Calculated properties

We ran LAK on r2SCAN geometries on an O atom (bonded to 3 In and 1 Zn; 2.42 Å from the defect) at interstitial H (charge +1; as a hydroxyl; nearest metals Zn at 2.4 Å, Zn at 2.6 Å, In at 2.7 Å, In at 2.7 Å and In at 2.8 Å) in non-crystalline In–Ga–Zn oxide with [In]:[Ga]:[Zn] = 2:2:1 (remark: such values missed their lab check; a learned potential made the glass) and found that its ¹⁷O QCC (C_Q) is 2.40 MHz.

We ran r2SCAN with semicore states on an O atom (bonded to 2 Ga and 1 Zn at 1.82 to 2.14 Å) in low-density a-InGaZnO₄ (ρ = 5.24 g/cm³) (pristine, quenched model 3) (remark: such values missed their lab check; a learned potential made the glass) and found that its ¹⁷O QCC (C_Q) is -5.73 MHz.

We ran LAK on r2SCAN geometries on an O atom (bonded to 3 In; to 4 In without the defect; 1.78 Å from the defect) at an O vacancy (charge +2; the missing O was bonded to 3 In; nearest metals In at 1.9 Å, In at 2.2 Å, In at 2.6 Å, In at 3.5 Å and In at 3.7 Å) in amorphous In-Ga-Zn oxide (In:Ga:Zn = 10:1:1) (remark: such values missed their lab check; a learned potential made the glass; the structure isn't a minimum in HSE06; includes a lasting rearrangement of the glass) and found that its ¹⁷O QCC (C_Q) is 4.09 MHz.

When an O atom (bonded to 1 In and 3 Zn; 3.50 Å from the defect) at interstitial H (charge -1; as a hydroxyl; nearest metals Zn at 2.4 Å, Zn at 2.4 Å, Zn at 2.6 Å, In at 2.6 Å and In at 2.7 Å) in amorphous In-Ga-Zn oxide (In:Ga:Zn = 3:1:2) is calculated with LAK on r2SCAN geometries (remark: such values missed their lab check; a learned potential made the glass; it may ionize in a larger cell; metals trap two of the electrons, and in HSE06 such forms are almost never as stable as charge +1), the ¹⁷O QCC (C_Q) is 1.42 MHz.

When an O atom (bonded to 1 In and 2 Ga; 4.00 Å from the defect) at interstitial H (charge -1; as H on metal; nearest metals Ga at 1.7 Å, In at 2.3 Å, Ga at 2.5 Å, In at 2.8 Å and In at 3.1 Å) in a-InGaO (In:Ga = 1:5) is calculated with HSE06 on r2SCAN geometries (remark: such values missed their lab check; a learned potential made the glass; usually not the lowest form at this charge), the ¹⁷O QCC (C_Q) is 4.42 MHz.

When an O atom (bonded to 3 Ga; 2.64 Å from the defect) at interstitial H (charge +1; as a hydroxyl; nearest metals Ga at 2.4 Å, Ga at 2.6 Å, Ga at 2.6 Å, Ga at 2.8 Å and Ga at 3.4 Å) in a-GaZnO (Ga:Zn = 5:1) is calculated with HSE06 on r2SCAN geometries (remark: such values missed their lab check; a learned potential made the glass; includes a lasting rearrangement of the glass), the ¹⁷O QCC (C_Q) is 5.25 MHz.

When an O atom (bonded to 4 In; to 2 In and 1 Ga without the defect; 1.91 Å from the defect) at an O vacancy holding one H (charge -1; as H on metal; the missing O was bonded to 2 In and 1 Ga; nearest metals In at 1.7 Å, In at 1.8 Å, In at 2.1 Å, In at 3.0 Å and In at 3.6 Å) in amorphous In-Ga-Zn oxide (In:Ga:Zn = 4:1:1) is calculated with HSE06 on r2SCAN geometries (remark: such values missed their lab check; a learned potential made the glass; it may ionize in a larger cell; metals trap two of the electrons, and in HSE06 such forms are almost never as stable as charge +1; the sign means little, as η is near 1), the ¹⁷O QCC (C_Q) is 3.33 MHz.

We ran HSE06 on r2SCAN geometries on an O atom (bonded to 4 In; 2.73 Å from the defect) at interstitial H (charge -1; as a hydroxyl; nearest metals Zn at 2.4 Å, Ga at 2.5 Å, In at 2.6 Å, In at 2.7 Å and In at 2.8 Å) in non-crystalline In–Ga–Zn oxide with [In]:[Ga]:[Zn] = 5:1:3 (remark: such values missed their lab check; a learned potential made the glass; metals trap two of the electrons, and in HSE06 such forms are almost never as stable as charge +1) and found that its ¹⁷O QCC (C_Q) is -2.53 MHz.

We ran LAK on r2SCAN geometries on an O atom (neighbours Zn at 1.90 Å (which has 3 O), Zn at 1.96 Å (4 O), Zn at 1.97 Å (4 O), Zn at 2.00 Å (4 O); 2.68 Å from the defect) at an O vacancy (charge +2; the missing O was bonded to 1 In and 2 Zn; nearest metals In at 2.1 Å, Zn at 2.3 Å, Zn at 3.0 Å, Ga at 3.3 Å and Zn at 3.4 Å) in amorphous In-Ga-Zn oxide (In:Ga:Zn = 1:3:6) (remark: such values missed their lab check; a learned potential made the glass; the sign means little, as η is near 1) and found that its ¹⁷O QCC (C_Q) is 1.90 MHz and its quadrupolar asymmetry parameter η_Q is 0.83.

When an O atom (bonded to 1 In, 1 Ga and 1 Zn; to 2 In, 1 Ga and 1 Zn without the defect; 2.42 Å from the defect) at interstitial H (charge +1; as a hydroxyl; nearest metals In at 2.6 Å, In at 2.6 Å, In at 2.7 Å, In at 2.8 Å and Zn at 3.5 Å) in non-crystalline In–Ga–Zn oxide with [In]:[Ga]:[Zn] = 5:1:6 is calculated with r2SCAN meta-GGA (remark: such values missed their lab check; a learned potential made the glass; includes a lasting rearrangement of the glass), the ¹⁷O QCC (C_Q) is 5.18 MHz and the quadrupolar asymmetry parameter η_Q is 0.17.

We ran HSE06 on r2SCAN geometries on an O atom (bonded to 1 Ga and 3 Zn; 2.89 Å from the defect) at an O vacancy holding one H (charge -1; as H on metal; the missing O was bonded to 4 Zn; nearest metals Zn at 1.7 Å, Zn at 2.1 Å, Zn at 2.2 Å, Zn at 2.7 Å and Ga at 3.1 Å) in a-GaZnO (Ga:Zn = 1:5) (remark: such values missed their lab check; a learned potential made the glass; it may ionize in a larger cell; metals trap two of the electrons, and in HSE06 such forms are almost never as stable as charge +1; the sign means little, as η is near 1) and found that its ¹⁷O QCC (C_Q) is 2.63 MHz.

When an O atom (bonded to 1 In, 1 Ga and 1 Zn; 2.97 Å from the defect) at interstitial H (charge -1; as H on metal; nearest metals Zn at 1.8 Å, In at 1.9 Å, Zn at 2.8 Å, Ga at 3.0 Å and Zn at 3.2 Å) in non-crystalline In–Ga–Zn oxide with [In]:[Ga]:[Zn] = 1:2:1 is calculated with r2SCAN meta-GGA (remark: such values missed their lab check; a learned potential made the glass; usually not the lowest form at this charge; includes a lasting rearrangement of the glass), the ¹⁷O QCC (C_Q) is 6.06 MHz and the quadrupolar asymmetry parameter η_Q is 0.50.

When an O atom (bonded to 2 Ga and 1 Zn at 1.81 to 2.02 Å) (the higher in coupling of 2 such) in non-crystalline In–Ga–Zn oxide with [In]:[Ga]:[Zn] = 1:3:2 (pristine, quenched model 5) is calculated with r2SCAN meta-GGA (remark: such values missed their lab check; a learned potential made the glass), the ¹⁷O QCC (C_Q) is 5.52 MHz and the quadrupolar asymmetry parameter η_Q is 0.37.

When an O atom (bonded to 3 In; 3.04 Å from the defect) at an O vacancy (charge 0; the missing O was bonded to 3 In; nearest metals In at 1.7 Å, In at 1.9 Å, In at 2.3 Å, In at 3.1 Å and Ga at 3.3 Å) in amorphous In-Ga-Zn oxide (In:Ga:Zn = 2:1:1) is calculated with LAK on r2SCAN geometries (remark: such values missed their lab check; a learned potential made the glass), the ¹⁷O QCC (C_Q) is 3.57 MHz.

When an O atom (bonded to 1 In and 3 Zn at 1.91 to 2.08 Å) in amorphous In-Zn oxide (In:Zn = 1:3) (defect-free, quenched sample 3) is calculated with r2SCAN meta-GGA (remark: such values missed their lab check; a learned potential made the glass; the sign means little, as η is near 1), the ¹⁷O QCC (C_Q) is -1.73 MHz and the quadrupolar asymmetry parameter η_Q is 0.95.

We ran HSE06 on r2SCAN geometries on an O atom (bonded to 2 Ga and 1 Zn; 2.91 Å from the defect) (the higher in coupling of 2 such) at an O vacancy (charge 0; the missing O was bonded to 3 Ga; nearest metals Ga at 1.6 Å, Ga at 1.7 Å, Ga at 2.4 Å, Ga at 2.8 Å and Zn at 3.1 Å) in amorphous Ga-Zn oxide (Ga:Zn = 2:1) (remark: such values missed their lab check; a learned potential made the glass; includes a lasting rearrangement of the glass) and found that its ¹⁷O QCC (C_Q) is 5.90 MHz.